Simulation summary

r2SCAN meta-GGA run on La3O7Sb (Cmcm, no. 63) finished: La root mean square displacement (1D RMSD) at 298 K = 0.077 Å, Sb root mean square displacement (1D RMSD) at 298 K = 0.056 Å, O root mean square displacement (1D RMSD) at 298 K = 0.099 Å
r2SCAN meta-GGA run on AsO7Sc3 (C222_1, no. 20) finished: total (electronic + ionic) dielectric constant = 21.2
r²SCAN+rVV10 run on Na3ScSe6Y2 (C2/m, no. 12), temperature: 300 K finished: lattice thermal conductivity κL in the a direction = 4.5 W/mK, κ_lat (b axis) = 4.0 W/mK, LTC along the c-axis = 2.1 W/mK
r2SCAN meta-GGA run on Sr2Ag2TeSeF2 (P4mm) finished: frequency of the highest phonon mode = 352 cm-1, frequency of the highest longitudinal optical (LO) mode at the Γ point = 352 cm-1, average phonon frequency = 135 cm-1, Debye temp. (from avg. phonon frequency) = 259 K, max. phononic bandgap width = 12 cm-1, phonon zero-point energy EZP = 25.1 meV atom⁻¹
r²SCAN+U run on GaMnO6Te (C2/c, no. 15), temperature: 300 K finished: 100 × F_cubic/F_harmonic at classical thermal displacements = 13, % of heat-carrying phonon scattering from 4ph processes = 4, 100 × κC/(κP + κC) = 5
r2SCAN meta-GGA run on BiCu6O8 (Fm-3m, no. 225) finished: average vibrational frequency of the bismuth atoms = 126 cm-1, average vibrational frequency of the copper atoms = 214 cm-1, average vibrational frequency of the oxygen atoms = 429 cm-1
r2SCAN meta-GGA run on Y3ONTe2 (Pnma) finished: average vibrational frequency of the yttrium atoms = 162 cm-1, average vibrational frequency of the oxygen atoms = 413 cm-1, average vibrational frequency of the nitrogen atoms = 468 cm-1, average vibrational frequency of the tellurium atoms = 97 cm-1
r2SCAN meta-GGA run on BaF4GeO (Pbcm, no. 57), temperature: 300 K finished: lattice thermal conductivity = 2.5 W/mK, κ_lat without phonon-isotope scattering = 2.5 W/mK, κph with boundary scattering for 100 nm grains = 2.0 W/mK, thermal diffusivity of the lattice = 0.99 mm²/s, CV/V = 2.49 MJ/(m³ K), heat-capacity-weighted anharmonic linewidth-to-frequency ratio in percent = 2.7
r2SCAN meta-GGA run on Cu2GeS4Sr (P3_221, no. 154) finished: largest linear electro-optic coefficient = 0.43 pm/V, (n³r)_max = 7.92 pm/V, largest n³r divided by the dielectric constant along the field = 0.72 pm/V
r²SCAN+rVV10 run on As3Cd2PSn2 (C2, no. 5), temperature: 600 K finished: median mean free path of heat-carrying phonons = 100 nm, median group velocity of heat-carrying phonons = 2.2 km/s, median τph (heat carriers) = 46 ps
r2SCAN meta-GGA run on O6SeSrV (P-31c, no. 163) finished: u_rms,∥c(O, 298 K) = 0.092 Å, √⟨u_⊥c²⟩ of O at 298 K = 0.089 Å
r2SCAN meta-GGA run on BaErCuS3 (Cmcm) finished: Ba root mean square displacement (1D RMSD) at 298 K = 0.105 Å, Er root mean square displacement (1D RMSD) at 298 K = 0.082 Å, Cu root mean square displacement (1D RMSD) at 298 K = 0.112 Å, S root mean square displacement (1D RMSD) at 298 K = 0.088 Å
r2SCAN meta-GGA run on N2TiV (P4/mmm, no. 123), temperature: 600 K (remark: metallic, and in good metals electrons carry most of the heat; the lattice part leaves out scattering by electrons, so may be too high) finished: lattice thermal conductivity = 13 W/mK, κ_lat without phonon-isotope scattering = 13 W/mK, κph with boundary scattering for 100 nm grains = 8.0 W/mK, thermal diffusivity of the lattice = 3.2 mm²/s, CV/V = 4.11 MJ/(m³ K), heat-capacity-weighted anharmonic linewidth-to-frequency ratio in percent = 2.7
r2SCAN meta-GGA run on BaN2Ti (P4/nmm, no. 129) finished: ωLO,max = 820 cm-1
r²SCAN+rVV10 run on AlSSi (R-3m, no. 166), temperature: 300 K finished: median mean free path of heat-carrying phonons = 80 nm, median group velocity of heat-carrying phonons = 3.3 km/s, median τph (heat carriers) = 23 ps
HSE06 hybrid DFT run on Pr4S12Si3 (R3c, no. 161) finished: clamped-ion dielectric permittivity ε(∞) = 5.93, refractive index n = 2.44, birefringence δ = 0.011, below-bandgap Fresnel reflectance = 0.175, αel = 64.0 Å³ per formula unit